Computed values

When the aqueous equilibrium [Fe(H2O)6]³⁺ + C6H8N3O2⁻ ⇌ [Fe(C6H9N3O2)(OH)(H2O)3]²⁺ + 2 H2O (ligand, in any protonation state: L-histidinate) is calculated with ωB97M-V/SMD//B3LYP-D4 with 12 explicit outer waters (remark: this method missed its lab check; the method's mean absolute error on like measurements is 2.5 log units), the log10 of the binding constant at 25 °C is 13.0 and the standard Gibbs energy of reaction at 25 °C is -74.4 kJ/mol.
We ran PBE0-D3(BJ)/SMD//B3LYP-D4 with no outer waters on the aqueous equilibrium [Sn(H2O)5]²⁺ + C10H12N2O8⁴⁻ ⇌ [Sn(C10H12N2O8)]²⁻ + 5 H2O (ligand, in any protonation state: ethylenediaminetetraacetate) (remark: the same calculation in ωB97M-V/SMD missed its lab check; the method's mean absolute error on like measurements is 10.0 log units) and found that its log10 of the binding constant at 25 °C is 46.8.
We ran r2SCAN-D4/SMD//B3LYP-D4 with 12 explicit outer waters on the displacement of one H$_{2}$O from [Au(C$_{2}$H$_{3}$N$_{3}$)(OH)] by C$_{2}$H$_{2}$N$_{3}$⁻ to yield [Au(C$_{2}$H$_{2}$N$_{3}$)$_{2}$]⁻ in water (ligand, in any protonation state: 1,2,4-triazole) (remark: the same calculation in ωB97M-V/SMD missed its lab check; the method's mean absolute error on like measurements is 2.9 log units) and found that its log10 of the binding constant at 25 °C is 12.2.
When the aqueous equilibrium [ScCl(H2O)5]²⁺ + Cl⁻ ⇌ [ScCl2(H2O)5]⁺ is calculated with ωB97M-V/SMD//B3LYP-D4 with no outer waters (remark: this method missed its lab check; the method's mean absolute error on like measurements is 9.3 log units), the log10 of the binding constant at 25 °C is 5.1 and the standard Gibbs energy of reaction at 25 °C is -28.9 kJ/mol.
We ran ωB97M-V/SMD//B3LYP-D4 with no outer waters on the aqueous equilibrium [Ag(C2H3O2)(H2O)2] + C2H3O2⁻ ⇌ [Ag(C2H3O2)2]⁻ + 2 H2O (ligand, in any protonation state: acetate) (remark: this method missed its lab check; the method's mean absolute error on like measurements is 9.3 log units) and found that its log10 of the binding constant at 25 °C is 5.1 and its standard Gibbs energy of reaction at 25 °C is -29.3 kJ/mol.
When the aqueous-phase complex formation equilibrium [Rh(H$_{2}$O)$_{6}$]³⁺ + C$_{3}$H$_{3}$N$_{2}$⁻ ⇄ [Rh(C$_{3}$H$_{4}$N$_{2}$)(OH)(H$_{2}$O)$_{4}$]²⁺ + H$_{2}$O (ligand, in any protonation state: imidazole) is calculated with ωB97M-V/SMD//B3LYP-D4 with 12 explicit outer waters plus a DLPNO-CCSD(T) correction found without them (remark: the same calculation in ωB97M-V/SMD missed its lab check; the method's mean absolute error on like measurements is 2.3 log units), the log10 of the binding constant at 25 °C is 26.3.
We ran ωB97M-V/C-PCM//B3LYP-D4 with no outer waters on the conversion of [VO(H$_{2}$O)$_{5}$]²⁺ to dissolved [VO(C$_{6}$H$_{4}$O$_{2}$)(H$_{2}$O)$_{3}$] in water with uptake of one C$_{6}$H$_{4}$O$_{2}$²⁻ and loss of 2 H$_{2}$O (ligand, in any protonation state: catecholate) (remark: the same calculation in ωB97M-V/SMD missed its lab check) and found that its log10 of the binding constant at 25 °C is 53.4.
We ran ωB97M-V/SMD//B3LYP-D4 with no outer waters on the ligand substitution [Pb(CH$_{2}$N$_{5}$)(H$_{2}$O)$_{4}$]⁺ + CH$_{2}$N$_{5}$⁻ → [Pb(CH$_{2}$N$_{5}$)$_{2}$(H$_{2}$O)$_{3}$] + H$_{2}$O in aqueous solution (ligand, in any protonation state: 5-aminotetrazolate) (remark: this method missed its lab check; the method's mean absolute error on like measurements is 9.3 log units) and found that its log10 of the binding constant at 25 °C is 1.2 and its standard Gibbs energy of reaction at 25 °C is -6.8 kJ/mol.